Simulation summary

| formula | symmetry | system | method | remark | result |
|---|---|---|---|---|---|
| rhombohedral Bi2Te3 | R-3m | Ni on Bi's site | DD-RSH-CAM | a further charge may be stable; this method missed its lab check | highest stable defect charge state 0.00 e; lowest stable charge state -1 e |
| MgZn3Se4 | P-43m, #215 | Ge_Mg, atomically ordered alloy | HSE06 hybrid DFT | - | highest stable defect charge state 2 e; lowest stable charge state 0.00 e |
| GaAl7N8 | Cm, #8 | B_Al, alloy with ordered site occupancy, 4b crystallographic site with 4 adjacent nitrogen atoms, 1.89 Å away on average | DD-RSH-CAM | - | highest stable defect charge state 1 e |
| c-BN | - | Rh_B | HSE06 hybrid DFT | - | highest stable defect charge state 2 e; lowest stable charge state -2 e |
| GaAlSb2 | P-4m2, #115 | I_Sb, atomically ordered alloy | HSE06 hybrid DFT | - | highest stable defect charge state 2 e; lowest stable charge state 0.00 e |
| wurtzite CdS | - | Br_S | r2SCAN+rVV10 with HSE06 band edges | this method missed its lab check | highest stable defect charge state 1 e; lowest stable charge state 0.00 e |
| ceria (CeO2) | Fm-3m, #225 | Ti_Ce | DD-RSH-CAM | a further charge may be stable; this method missed its lab check | highest stable defect charge state 3 e |
| rhombohedral Bi2Se3 | R-3m, #166 | Zr_Bi | r2SCAN+rVV10 with HSE06 band edges | a further charge may be stable; this method missed its lab check | highest stable defect charge state 1 e; lowest stable charge state 0.00 e |
| rhombohedral perovskite LaAlO3 | - | Pd_Al | HSE06 hybrid DFT | - | highest stable defect charge state 1 e; lowest stable charge state -3 e |
| Al8SbAs7 | F-43m, #216 | Cd_Al, ordered alloy, 16e site, first shell of 3 As and 1 Sb atoms, mean neighbour distance 2.49 Å | HSE06 hybrid DFT | a further charge may be stable; not checked against measurements | highest stable defect charge state 0.00 e; lowest stable charge state -1 e |
| tausonite (SrTiO3) | - | K_i | DD-RSH-CAM | a lower state may be missing; this method missed its lab check | highest stable defect charge state 1 e; lowest stable charge state 0.00 e |
| PbZrO3 | Pbam | Zn on Pb's site, on the 4g site with 4 O neighbours at a mean 2.50 Å | HSE06 hybrid DFT | - | highest stable defect charge state 2 e; lowest stable charge state -2 e |
| MgAl2O4 spinel | Fd-3m, #227 | Nb_Al | DD-RSH-CAM | - | highest stable defect charge state 2 e; lowest stable charge state -1 e |
| α-Sb2Te3 | - | Pb_Sb | HSE06 hybrid DFT | this method missed its lab check | highest stable defect charge state 0.00 e; lowest stable charge state -1 e |
| InAl3P4 | P-43m | Pb on In's site, an ordered alloy | r2SCAN with HSE06 band edges | a further charge may be stable; this method missed its lab check | highest stable defect charge state 1 e; lowest stable charge state 0.00 e |